r²SCAN+rVV10//rev-vdW-DF2 run on atomic H adsorbed on Ru(10-15) precovered with 1.2 chd per nm², 1.69 nm² cell, chd: 1,3-cyclohexadiene (remark: the same calculation in rev-vdW-DF2 missed its lab check on clean surfaces) finished: E_form (ref. H2(g)) = -0.75 eV
DFT (r2SCAN) run on Mo [Im-3m], Ni-O pair (Ni on Mo's site and interstitial O), 108-site supercell, 2.76 Å apart, sharing no host neighbours, O beside 5 Mo finished: nearest O–Mo separation = 1.93 Å
DFT (r2SCAN) run on amorphous indium gallium oxide with an atomic In:Ga ratio of 1:5, Ga atom (bonded to 4 O; 3.19 Å from the defect) at an O vacancy with one H 2.8 Å away (charge -1; as H on metal; the missing O was bonded to 3 Ga; the metals nearest to the vacant site are Ga at 1.5 Å, Ga at 1.7 Å, Ga at 2.2 Å, Ga at 3.2 Å and Ga at 3.3 Å) (remark: such values missed their lab check; a learned potential made the glass; metals trap two of the electrons, and in HSE06 such forms are almost never as stable as charge +1) finished: ⁷¹Ga quadrupole coupling constant (C_Q) = -16.0 MHz, EFG tensor asymmetry = 0.53
ωB97M-V//r²SCAN+rVV10 run on PbF2(111) in the β phase, reaction Pb* + 2 F* + pyridine(g) → Pb vacancy + PbF2(py)(g) (py = pyridine) at a top Pb atom (originally bonded to 7 F), cell area 1.35 nm² (remark: not checked against measurements; the vacancy's form may be peculiar to r2SCAN+rVV10) finished: ΔE_overall per atom removed = 1.96 eV
ωB97M-V//ωB97X-D3(BJ) run on gas-phase dissociation TePh2 → TePh + Ph (remark: not checked against measurements) finished: bond cleavage energy at 0 K = 2.65 eV
binary-encounter-Bethe (BEB) theory on Hartree-Fock orbitals with an ωB97M-V threshold run on gaseous TiF2Cl, name: chlorodifluorotitanium (remark: not checked against measurements) finished: Maxwellian electron-impact ionization rate coefficient at T_e = 2 eV = 8.8e-17 m³/s, Maxwellian electron-impact ionization rate coefficient at T_e = 3 eV = 8.8e-16 m³/s, Maxwellian electron-impact ionization rate coefficient at T_e = 5 eV = 7e-15 m³/s, Maxwellian electron-impact ionization rate coefficient at T_e = 10 eV = 4.3e-14 m³/s
hybrid DFT (HSE06) run on Si-site C complexed with F in the vicinity of the interface between SiO2 and basal-plane 4H-SiC, 5.8 Å deep in 4H-SiC, interface 1, Si-face (0001) 4H-SiC/SiO2 (remark: one site in one model; includes a wider rearrangement of the stack; this method missed its lab check) finished: +3/+1 CTL referenced to the 4H-SiC VBM = 0.84 eV
r²SCAN+rVV10//rev-vdW-DF2 run on the reaction SiH3N(CH3)2* → N(CH3)2* + SiH3* on Si-terminated C54-TiSi2(111) precovered with 13.2 F per nm², 1.36 nm² cell (remark: the same calculation in rev-vdW-DF2 missed its lab check on clean surfaces' barriers; the layer has a lower arrangement that the search missed; the barrier may be too high, as the path starts above the reactants' lowest state; the surface itself rearranges; counts from the reactant's rearranged layer; the top may be too high, as its layer is in a higher form than the reactant's; the search may have missed a lower arrangement of the layer; may include a further rebuilding of the surface; the layer is metastable; any barrier to entering the layer is left out) finished: saddle-point energy with respect to the gaseous reactant = -0.01 eV
optB88-vdW//rev-vdW-DF2 run on reaction Ir(MeCp)(cod)* → Ir(cyclo[C(CH2)CHCHCHCH])(cod)* + H* on Ir(100), cod: 1,5-cyclooctadiene (remark: this method puts whole depositions too far uphill; an adsorbate's ring lies on the surface, and has nearly left its metal) finished: ΔE_rxn (species adsorbed separately) = -3.28 eV
DFT (r2SCAN) run on MgZnO2 [Pmc21], Ir on Zn's site, an ordered alloy (remark: the spin is unsure) finished: local magnetic moment on the Ir atom in charge state 0, within its PAW sphere = 2.10 Bohr magnetons
rev-vdW-DF2 run on clean β-Ga2O3 (010) surface, ordered monolayer of the carboxylic acid C19H38O2 (R-COOH → RCOO* + H*, R = octadecyl, H* on a surface anion), surface density 1.46 molecules per nm², 1 in each cell (remark: this kind of calculation missed its lab check) finished: z_max(molecules) − z_max(uncoated surface), excluding H atoms = 7.3 Å
harmonic transition-state theory on RPBE//rev-vdW-DF2 run on reaction Al(iPr-amd)(C2H5)2* → Al(iPr-amd)(C2H5)* + C2H5* on Al-terminated Ni2Al3(10-11), iPr-amd: N,N'-diisopropylacetamidinate finished: log10 of the reverse rate coefficient in s⁻¹ per surface site at 300 °C, for unit coverages of the reacting species = -7.5, log10 of the fraction of gas-phase collisions with the surface that lead to reaction at 300 °C = -25.5